[HSE] Al2InP3 (#71), with the lattice vectors of GaAl2P3: calculated band gap = 0.00 eV
[HSE] Ga5InAs6 (#157): calculated band gap = 1.01 eV
[SG4] Pd7Ca (#225): isotropic Poisson ratio (VRH) = 0.354, aggregate compressional wave velocity VP = 4.632 km s⁻¹, S-wave velocity of the polycrystalline material = 2.200 km s⁻¹, elastic-constant Debye temperature TD = 296.4 K
[HSE] Ga3AsSb2 (I-4m2): calculated minimum direct band gap = 0.637 eV
[HSE] Cu4NiAl (#123) (remark: doubtful: the cell is unstable against strain in DFT): bulk elastic modulus = 136 GPa
[DFT-LDA] CdHgC4N4S4 (#82), ε_[100] = +3%, uniaxial: volume = 18.0 Å³/atom
[HSE] MgZn4Se3Te2 (R3m): calculated band gap = 1.69 eV
[DFT-LDA] Mg6S5 (C2/m): calculated band gap = 1.08 eV